Simulation summary

## LiYAgP2 in Pmmm, +2% uniaxial strain along [010]
GGA-PBE results
density of states within about 0.2 eV of the Fermi level: 0.358 states/eV per atom

## ZrTi2N3 in Immm
MS2 results
density of states within about 0.2 eV of the Fermi level: 0.412 states/eV per atom

## Li2HgPb in P63/mmc
r²SCAN results
remark: doubtful
density of states within about 0.2 eV of the Fermi level: 0.089 states/eV per atom

## rhombohedral TiNbCN in R3m, No. 160, in the ZrNbCN lattice
GGA-PBEsol results
density of states within about 0.2 eV of the Fermi level: 0.400 states/eV per atom
mean Fermi velocity: 5.492 10⁵ m/s
Drude plasma energy (mean over directions): 5.816 eV
Drude plasma energy (in the basal plane): 6.402 eV
Drude plasma energy (along c): 4.419 eV
resistivity times mean free path, ρλ (mean over directions): 9.143 10⁻¹⁶ Ω m²